- AsGa, Al-on-Ga substitution (Al_Ga), charge state q = 0: r2SCAN separation between the aluminum atom and each of its 4 nearest arsenic atoms 2.45 Å, Al–As stretching force constant for the 4 nearest As neighbors 6.1 eV/Å²